compound; symmetry; case; method; remark; E_form [eV]
Ca₄Sr₃Zn; P4/mmm; neutral antisite Ca on the Sr sublattice (site 2 of 2), 32-atom cell, from the pure elements; BEEF-vdW; doubtful: it includes the strain energy of another functional's geometry; 0.0
Au₂InSb; P6̄m2; neutral antisite In on the Sb sublattice, 32-atom cell, from the pure elements; PBEsol; doubtful; -0.5
ordered TaW₀.₅Mo₀.₅C₂; P3m1; neutral antisite Ta on the W sublattice, 32-atom cell, from the pure elements; r²SCAN; -; -0.1
GaIn₂Mg₅; C2/m; neutral Ga vacancy, 32-atom cell, from the pure elements; PET-MAD-S 1.6 (machine-learned potential); -; 1.4